Calculated properties

## wurtzite AlN, Y incorporated on the Al sublattice neighboring Si incorporated on the Al sublattice (Y_Al–Si_Al), charge 0, spin 1/2, about C1 symmetry, nucleus: Al with 4 N at 1.88 to 1.90 Å, 3.12 Å from the atom with the most spin
HSE results
quadrupole coupling eQVzz/h of ²⁷Al: -2.25 MHz
field-gradient asymmetry η: 0.41
net spin on the atom (in its Voronoi cell): 0.018 electrons
net s spin on the atom (in its PAW sphere): 0.006 electrons
net p spin on the atom (in its PAW sphere): 0.006 electrons
net d spin on the atom (in its PAW sphere): 0.001 electrons

## vitreous Sc2O3, one Ar atom, at one cell's lowest site, centred 2.08 Å from the nearest atom of the undisturbed glass, closest contact Ar to O 2.66 Å
PBE0-D3(BJ) on r2SCAN+rVV10 geometries results
remark: not checked against measurements; a learned potential made the glass; bonds of the glass change
solution energy (from the free gas, negative if bound): 1.21 eV

## interstitial hydrogen in amorphous indium gallium magnesium oxide (In:Ga:Mg = 1:1:1), mean over sites
HSE06 + transition-state theory with r2SCAN prefactors results
remark: a learned potential made the glass; not checked against measurements
log10 of the lowest-barrier hop's rate per second (charge +1, the proton moves to another O, at 100 °C): 4.4
log10 of the lowest-barrier hop's rate per second (charge +1, the proton moves to another O, at 250 °C): 6.8
log10 of the lowest-barrier hop's rate per second (charge +1, the proton moves to another O, at 400 °C): 8.2

## bare TiN(100), ordered monolayer of the phosphonic acid C11H23O3P (R-PO(OH)2 → RPO3H* + ½ H2, R = undec-10-enyl), 3.74 molecules per nm², 1 per cell
rev-vdW-DF2 results
remark: this kind of calculation missed its lab check; such tilts were far too large
tilt of the tails from the surface normal: 50 degrees

## F-covered Si(100)-p(2×1) with all dimers doubly occupied (one F per dimer Si), C atom (bonded to 3 H and Al; C-Al 1.95 Å) of intact adsorbed AlMe3, coverage 0.85 per nm²
r2SCAN on r2SCAN+rVV10 geometries results
remark: at best metastable, as a reacted form is lower
Bader charge of C (ground state): -0.75 e
Bader charge of C (with the core hole, counting its charge): -1.38 e
adsorbate's gain of Bader electrons with the core hole (which overstates the charge transfer): 0.09

## NbSi2 [#180], Ca incorporated on the Si sublattice (Ca_Si)
RPBE on r2SCAN geometries results
remark: not checked against measurements
solution energy (against bulk Ca and bulk Si): 3.39 eV

## hydroxylated monoclinic HfO2(-111), with 2.3 terminal OH and 2.3 bridging OH per nm², band of the Mo-C stretch of C bonded to Mo and O (mixed with the skeletal bend at C bonded to Mo and O; the lower in wavenumber of 2 such; one mode per cell) at the reacting site after the step Mo(CO)6 → Mo(CO)5* + CO, 1.3 nm² cell
rev-vdW-DF2 results
remark: such values missed their lab check in r2SCAN+rVV10; the product may have lower forms
harmonic wavenumber: 376 cm-1

## NiSi [#62], vacancy-mediated migration of La, on Si's site, paired with a vacancy of Si, axes b < a < c
PBEsol on r2SCAN geometries results
remark: not checked against measurements; an upper bound; activation energies built on it missed their lab check
migration barrier (along [010]): 1.63 eV
upper bound on the migration barrier (within the (001) plane): 2.44 eV
upper bound on the migration barrier (in all three dimensions): 2.61 eV

## gaseous Zr(OMe)3(OSiMe3), name: trimethoxo(trimethylsiloxo)zirconium
G0W0@ωB97X-D3(BJ)//ωB97X-D3(BJ) results
remark: not checked against measurements
binding energy of occupied level 7 (counted from the highest, with levels of like energy grouped): 12.8 eV
binding energy of occupied level 8 (counted from the highest, with levels of like energy grouped): 13.4 eV
binding energy of occupied level 9 (counted from the highest, with levels of like energy grouped): 13.7 eV
binding energy of occupied level 10 (counted from the highest, with levels of like energy grouped): 14.3 eV
binding energy of occupied level 11 (counted from the highest, with levels of like energy grouped): 15.2 eV
binding energy of occupied level 12 (counted from the highest, with levels of like energy grouped): 15.2 eV

## CH3CHCH2 adsorbed on Al/Co-terminated CoAl(110) precovered with 6.6 AlCl per nm², 0.91 nm² cell
rev-vdW-DF2 results
remark: this method missed its lab check on clean surfaces
adsorption energy (negative if bound): -0.50 eV
change in adsorption energy from the clean surface (positive if weaker): 0.89 eV

## 2H-MoTe2 [#194], Be incorporated on the Mo sublattice (Be_Mo)
G0W0 from r2SCAN + r2SCAN+rVV10 relaxation energies results
remark: not converged with the cell's size; not checked against measurements
transition level above valence band (+1/0): 0.10 eV

## rhombohedral YOF [#166], Ar at an interstitial site (Ar_i)
DD-RSH-CAM results
remark: a lower state may be missing; the carriers may be the host's own; a charge may not be stable; this method missed its lab check on levels
emission width at 300 K (electron capture at charge +1): 0.80 eV

## cubic Y2O3 [Ia-3], Mg on Y's site next to a vacancy of Y, in the lowest form on its migration path
r²SCAN results
remark: the pair may not be bound; a rival form or path lies close; an unsure charge correction; not checked against measurements
relaxation volume (charge -4, Fermi level at the valence band top): 9.9 Å³
relaxation volume (charge -4, Fermi level at the conduction band bottom): -7.5 Å³

## interstitial Ga in amorphous Ga2O3, Fermi level at mid-gap
r²SCAN results
remark: not checked against measurements; a learned potential made the glass
most stable charge state: 3 e

## a-SiO2 with 4.1 surface OH sites per nm², band of the antisymmetric Si-Cl stretch of Cl bonded to Si (one mode per cell) at the reacting site before the step O-H* + O-Si(nPr)Cl2* → (O)2Si(nPr)Cl* + HCl (earlier: Si(nPr)Cl3 binds at O-H and loses Cl as HCl), 1.5 nm² cell
rev-vdW-DF2 results
remark: one small patch, and a learned potential made the glass
mean length of the stretching bonds: 2.065 Å

## free-standing (001) slab of polar orthorhombic (Pca21) Hf0.5Zr0.5O2 with 6 cation layers, polar axis c, Hf and Zr in alternate planes, 1×2 cell, with 2 × (OH⁻ added on the positive face and H⁺ added on the negative face), doped with 1 Ce for Hf per 53 Å² cell, dopants in the outermost cation layer at the polarization's positive face
r2SCAN on r2SCAN+rVV10 geometries results
remark: not checked against measurements; sensitive to the arrangement of H
change on doping in the vacuum-level step (polarization's positive face minus polarization's negative face): 0.05 eV

## HF2⁻-induced splitting of SiH2(GeH3)-GeH3 (SiGe model cluster) at its Si–Ge bond under aqueous conditions, no further explicit waters, etchant at 1 mol/L, associative path
r2SCAN-D4/SMD//B3LYP-D4 results
remark: this method missed its lab check; with so few waters the barrier may be far off; ωB97M-V's barriers for Ge and SiGe are far above those from measured etch rates
Gibbs energy barrier at 25 °C (largest rise from the reactants or any minimum reached first): 65.0 kJ/mol
log10 of the Eyring rate per bond in s⁻¹ (25 °C, 1 mol/L of etchant): 1.4

## 8-formula-unit CaTiO3 perovskite supercell with 1 Zn substituted for Ti and 2 La for Ca, lowest arrangement found, stress-free, space group P1
r2SCAN+rVV10 results
remark: not checked against measurements
share of O in the valence band edge: 0.71
share of Zn in the valence band edge: 0.23
share of Ti in the conduction band edge: 0.93

## Mo(110), with half a layer of O in threefold hollows (2×1), then modified (added F: 3.6 per nm²), recoil ejection of F from the surface, kick along the outward normal to the F atom, which has 3 F-Mo bonds to the surface and is outermost, 1.12 nm² cell at 0 K
r²SCAN results
mean length of its F-Mo bonds to the surface (before the kick): 2.24 Å
Bader charge of the kicked F (before the kick): -0.68 e
mean Bader charge of the Mo bonded to it (before the kick): 0.60 e

## the reaction HCOOH* → HCO* + OH* on Ru(0001) precovered with 9.8 O per nm², 1.02 nm² cell
rev-vdW-DF2 results
remark: not checked against measurements
reaction energy (each species adsorbed separately): 0.52 eV

## Zr [#194], in shear on (0001) along [2-1-10], other stresses relaxed
r²SCAN results
distance between the Zr-Zr neighbours that the load stretches most (at 15.8% shear strain): 3.438 Å
distance between the Zr-Zr neighbours that the load stretches most (at 17.5% shear strain): 3.473 Å
distance between the Zr-Zr neighbours that the load stretches most (at 19.2% shear strain): 3.508 Å
distance between the Zr-Zr neighbours that the load stretches most (at 21% shear strain): 3.544 Å

## wurtzite GaN, Ca incorporated on the Ga sublattice neighboring Al incorporated on the Ga sublattice (Ca_Ga–Al_Ga), charge +1, spin 1, about C1 symmetry, nucleus: Ga with 4 N at 1.93 to 1.96 Å, 1.96 Å from the atom with the most spin
HSE results
remark: the isotropic part lacks core polarization
principal ⁶⁹Ga hyperfine value (smallest in size): -48.9 MHz
principal ⁶⁹Ga hyperfine value (middle in size): -51.1 MHz
principal ⁶⁹Ga hyperfine value (largest in size): -52.3 MHz

## bare Au(111) substrate, ordered monolayer of the carboxylic acid C12H22O2 (R-COOH → RCOO* + ½ H2, R = undec-10-enyl), 3.92 molecules per nm², 2 per cell
rev-vdW-DF2 results
remark: this kind of calculation missed its lab check; such changes were mostly too negative; without the herringbone reconstruction
change in work function on coating: -0.59 eV

## surface reaction Al(N(CH3)2)(acac)(ads) → Al(acac)(ads) + N(CH3)2(ads) on the Al/Ru termination of RuAl(110), acac: acetylacetonate
optB88-vdW//rev-vdW-DF2 results
remark: this method puts whole depositions too far uphill
reaction energy (each species adsorbed separately): 0.64 eV